Simulation summary

formula  symmetry  theory  result
LaCoGa  C2/m  DFT (r2SCAN)  worst-axis resistivity scaling figure of merit ρ$_{0}$ × λ 37.7 ×10⁻¹⁶ Ω m²
C$_{30}$H$_{37}$NO$_{6}$  P1  r2SCAN+rVV10  formation energy per atom -0.21 eV/atom
Mg$_{2}$AuAl$_{3}$  P6$_{3}$/mmc  DFT (r2SCAN)  mean Bader basin volume V$_{Bader}$ of Mg 6.7 Å^3; mean Bader basin volume V$_{Bader}$ of Au 38.4 Å^3; mean Bader basin volume V$_{Bader}$ of Al 18.2 Å^3
Ti$_{2}$Rh$_{5}$Ge  Pbam  DFT (r2SCAN)  incompressibility 237 GPa